Calculated properties

compound; system; method; remark; activation barrier (from the adsorbed state) [eV]; transition-state energy (relative to the separated reactants) [eV]; reverse barrier (from the adsorbed products) [eV]; overall barrier (largest rise from any state to a later one, desorption included) [eV]
amorphous SiO2 surface with 4.1 OH groups per square nanometer; "reaction (O)2Ta(NMe2)3* + H2O → (O)2Ta(NMe2)2(OH)* + HNMe2 (co-reactant's ligand exchange; following O-H* + Ta(NMe2)5 → O-Ta(NMe2)4* + HNMe2 and then O-H* + O-Ta(NMe2)4* → (O)2Ta(NMe2)3* + HNMe2; the grafted Ta is bonded to two O of the surface), 1.45 nm² cell"; HSE06-D3(BJ)//r2SCAN+rVV10 with a ωB97M-V cluster correction; "r2SCAN+rVV10 missed its lab check on barriers; a higher saddle may lie on the way; one patch of a glass that a learned potential made"; 0.58; -0.15; 1.27; 1.09